{"formula": "SrYGa4", "sg": "I-4m2, no. 119", "case": "Ba at the Sr position (BaSr), 1 out of 5", "xc": "HISS", "density of states within about 0.4 eV of the Fermi energy [states/eV per atom]": 0.430}
{"formula": "Ti3AlC", "sg": "Pm-3m", "xc": "HISS", "density of states within about 0.4 eV of the Fermi energy [states/eV per atom]": 0.458}